- silicon–carbon bond scission by the OH⁻ ion in water for SiC or SiCO modeled as the cluster Si(OH)3-CH(SiH3)2, extra explicit waters: 3, etchant: 1 M, mechanism: associative: B3LYP-D4/C-PCM (remark: this method missed its lab check) Gibbs free energy increase at 25 °C between the two points that define the ωB97M-V barrier 100.8 kJ mol⁻¹